First-principles data

ωB97M-V/C-PCM//B3LYP-D4 run on reaction of H3PO4 with GeF3–OSiH3 (model compound for oxidized SiGe) that cleaves the Ge–O linkage in aqueous solution, associative pathway, 3 additional explicit waters, etchant concentration 1 mol/L (remark: this method missed its lab check) finished: ΔG(TS5, Ge-O breaking) at 25 °C relative to separated reactants = 1.1 kJ mol⁻¹, ΔG(separated reactants → product complex) at 25 °C = -12.7 kJ mol⁻¹
PBE0-D3(BJ)/SMD//B3LYP-D4 run on aqueous oxidation of the Si-P bond of SiH2(OH)-PH2 (a cluster model of phosphorus-doped silicon) by peracetic acid, stepwise oxidation mechanism, 3 additional explicit waters, etchant concentration 1 mol/L (remark: this method missed its lab check; in ωB97M-V/SMD it lies below a neighboring minimum, so is no barrier from that side) finished: Gibbs energy of the fifth transition state relative to the separated reactants (Si-P breaks and 2 H transfers, 25 °C) = -308.9 kJ/mol
ωB97M-V/C-PCM//B3LYP-D4 run on H3PO4-assisted aqueous reaction SiF3-OSi(NH2)3 + H2O (Si–O cleavage, Si oxynitride cluster model), associative pathway, 3 additional explicit waters, etchant concentration 1 mol/L (remark: this method missed its lab check) finished: Gibbs energy change from the isolated reactants to the fifth transition state (H transfer) at 25 °C = 19.1 kJ mol⁻¹, Gibbs free energy of the fifth intermediate (adduct) relative to the separated reactants at 25 °C = 6.9 kJ mol⁻¹, G(TS6, Si-O breaking) − G(separated reactants) at 25 °C = 15.0 kJ mol⁻¹, ΔG(separated reactants → product complex) at 25 °C = -6.4 kJ mol⁻¹
PBE0-D3(BJ)/SMD//B3LYP-D4 run on H3PO4-assisted Si-N hydrolysis step in aqueous etching of SiCN (modeled by the Si(NH2)3-NHSi(CH3)3 cluster), associative pathway, 3 additional explicit waters, etchant concentration 1 mol/L (remark: this method missed its lab check; the vibrations don't confirm a saddle) finished: Gibbs energy change from the isolated reactants to the fifth transition state (H transfer) at 25 °C = -17.4 kJ mol⁻¹
ωB97M-V/C-PCM//B3LYP-D4 run on aqueous-phase Si–N bond cleavage by H2O in the silicon nitride model cluster Si(NH2)2F-NHSiH3, model with 3 extra explicit waters, reacting associatively in pure water (remark: this method missed its lab check; the vibrations don't confirm a saddle) finished: ΔG(TS5, Si-N breaking) at 25 °C relative to separated reactants = 28.1 kJ mol⁻¹
ωB97M-V/C-PCM//B3LYP-D4 run on reaction SiF3-OSiH3 + HO2⁻ (aq, Si-O cleavage, anion O-O bond kept, SiO2 cluster model), associative pathway, 3 additional explicit waters, etchant concentration 1 mol/L (remark: this method missed its lab check; in ωB97M-V/SMD it lies below a neighboring minimum, so is no barrier from that side) finished: ΔG(TS5, Si-O breaking) at 25 °C relative to separated reactants = -35.6 kJ mol⁻¹